Simulation summary

Crystal & Symmetry & Case & Functional & Remark & Result \\
\hline
SrNiF6 & No. 166 & (11-20) surface, 3.6 Å film & r²SCAN-L & - & CBM depth below vacuum 6.72 eV \\
Co2Ni & I41/amd & (001) surface, 20.7 Å film & HSE06 & doubtful: the run may have ended in a false, metastable or unconverged electronic or spin state & workfunction 4.22 eV \\
Ge4Si3 & Cm & - & r²SCAN & - & lattice parameter a 17.14 Å; b-axis lattice constant 3.941 Å; c lattice constant 9.625 Å \\
antimony selenide (Sb2Se3) & - & nanosheet & r²SCAN+D4 & - & CBM depth below vacuum 4.28 eV \\
TaIr5 & No. 65 & (010) surface, 11.6 Å film & HSE03 & doubtful: it includes the strain energy of another functional's geometry & γ_surf 2.96 J/m² \\
Nb3Mo9S6As2Se16 & No. 8 & far pair & r²SCAN & - & density of electronic states g(E) within roughly 0.4 eV on either side of the Fermi level 0.425 states/eV per atom \\
Nb2Pd & I4/mcm & - & OFR2 & - & density of electronic states g(E) within roughly 0.2 eV on either side of the Fermi level 1.098 states/eV per atom \\
Ru6NiCu2Al5 & No. 99 & Fe-on-Ru substitution (Fe_Ru) (site 3 of 6), 8.33% Fe & r²SCAN & - & lattice parameter a 2.975 Å; c lattice constant 20.43 Å \\
cubic perovskite BaNbO3 & No. 221 & La-on-Nb substitution (La_Nb), 1 in 7 & GGA-PBEsol & - & energy of substitution -0.20 eV \\
Ba2PdSe & No. 166 & - & GGA-PBEsol & - & atomic volume 34.1 Å³/atom \\
ScZrS & P4/nmm & neutral Sc-on-Zr antisite, 24-atom cell, from the pure elements & PET-OMAD-S (machine-learned potential) & - & energy of formation -0.09 eV \\
ZrNbAlC & No. 164 & (10-10) surface, 8.3 Å film & r²SCAN+rVV10+SOC & - & workfunction 4.00 eV \\
Ba5Se4Te & Immm & (100) surface, 7.0 Å film & HSE06 & - & theoretical E_gap 1.80 eV \\
NiAs-type magnesium selenide & - & (11-20) surface, 11.5 Å film & WC & doubtful: it includes the strain energy of another functional's geometry & γ_surf 0.65 J/m² \\
Hf2NiAg3 & P4mm & (110) surface, 7.2 Å film & r²SCAN & doubtful: it includes the strain energy of another functional's geometry & γ_surf 1.51 J/m² \\
FeSeO & No. 14 & (010) surface, 10.3 Å film & r²SCAN & - & density of electronic states g(E) within roughly 0.2 eV on either side of the Fermi level 0.513 states/eV per atom; spin polarization ratio near the Fermi energy -21.85 %; highest spin magnetic moment among all atomic sites 3.615 μ_B \\
copper(I) iodide (CuI) & - & neutral I on the Cu site (I_Cu) in a sheet, 36-atom cell & r²SCAN & doubtful: a label or description may not fit the structure that was computed & vertical height h between the lowest and highest atoms 6.696 Å; average nearest-neighbor outward relaxation at the defect site 0.432 Å; largest displacement of a host atom 2.787 Å \\
Ge3Bi2Te6 & No. 1 & Sb-on-Ge substitution (Sb_Ge) (site 3 of 3), 1 in 9 & rVV10 & - & lattice parameter a 4.383 Å; b-axis lattice constant 4.382 Å; c lattice constant 21.77 Å; doped-site bond distance d_avg, averaged over the 3 nearest neighbours 3.008 Å; relative variation of the volume per atom 0.721 % \\
Hf2RuAl3 & No. 166 & neutral C at an interstitial site (C_i), 24-atom cell & r²SCAN & - & density of electronic states g(E) within roughly 0.4 eV on either side of the Fermi level 0.602 states/eV per atom \\
NbCu2 & No. 194 & - & HSE06 & - & density of electronic states g(E) within roughly 0.4 eV on either side of the Fermi level 0.838 states/eV per atom \\
ZrVCu2Ga4 & No. 99 & - & WC & - & density of electronic states g(E) within roughly 0.4 eV on either side of the Fermi level 0.567 states/eV per atom \\
Ti4WRu3 & No. 123 & (110) surface, 4.3 Å film & r²SCAN+rVV10 & - & γ_surf 2.84 J/m² \\
Cs2CeBr6 & P-3m1 & - & MS2 & doubtful: it includes the strain energy of another functional's geometry & heat of formation -1.91 eV/atom \\
MgScPtAu & F-43m & Cd substituting for Au, 1 in 16 & HSE12 & - & density of electronic states g(E) within roughly 0.4 eV on either side of the Fermi level 0.379 states/eV per atom \\